Computed values

With r2SCAN, we obtain for Sn$_3$SiGe$_2$ [Imm2] (remark: doubtful) an average DOS within approximately ±0.2 eV of the Fermi level of 0.052 states/eV per atom. Calculations on La2AsN2 [I4/mmm] (at 2 GPa) with PBEsol+SOC (remark: doubtful) yield an average DOS within approximately ±0.2 eV of the Fermi level of 0.886 states/eV per atom. With rSCAN, we obtain for HfTi3Si4 [Pm] (-1% biaxial strain in the (001) plane) an average DOS within approximately ±0.2 eV of the Fermi level of 0.269 states/eV per atom. With WC, we obtain for MgAg [R-3m] an average DOS within approximately ±0.2 eV of the Fermi level of 0.317 states/eV per atom, a ħω_p (directional average) of 8.273 eV, an intraband plasma energy for polarisation parallel to the basal plane of 8.040 eV, a bare c-axis plasma frequency ω$_p$,c of 8.721 eV, a product of resistivity and electron mean free path, averaged over directions of 9.052 10⁻¹⁶ Ω m² and a basal-plane ρλ of 9.131 10⁻¹⁶ Ω m².